Computed values

With HSE06+D3(BJ), we obtain for TaPt3Se8 [C2/m] (at 2 GPa) a density of electronic states g(E) within roughly 0.4 eV on either side of the Fermi level of 0.238 states/eV per atom.

With WC, we obtain for In5Au3Ag3Co [P3m1] a density of electronic states g(E) within roughly 0.4 eV on either side of the Fermi level of 0.635 states/eV per atom, a spin polarization near the Fermi level of -40.10 % and a largest atomic spin magnetic moment of 1.788 μ_B.